First-principles data

CsCaI2Br (P4/mmm) by r2SCAN with spin–orbit coupling → valence spin splitting 0.00 meV, valence spin splitting coefficient α 0.00 eV Å, conduction spin splitting 0.00 meV, conduction spin splitting coefficient α 0.00 eV Å